Calculated properties

- GaMoO3 (#148): r2SCAN+U magnetic moment 0.00 μB per atom
- CsInSn2Te6 (#1): HSEsol formation energy -0.45 eV per atom
- Nd2FeAlO6 (#11): r2SCAN+U density 6.84 g/cm³, energy above competing phases 22 meV/atom
- Cs9Cr2P4H5 (#12): r2SCAN+rVV10 largest atomic moment 1.93 μB, magnetisation 0.00 T
- CsMgBi (#129): DFT-PBE formation energy -0.49 eV per atom
- Hg3F2 (#64): r2SCAN+D4 formation energy -1.06 eV per atom
- CsBiBr6 (#148): hybrid DFT (HSE06) calculated band gap 0.84 eV
- CuCr2Te4 (#227): DFT-PBE magnetic moment 0.78 μB per atom; vs expt.: saturation moment per atom 0.71 μB (approximate value)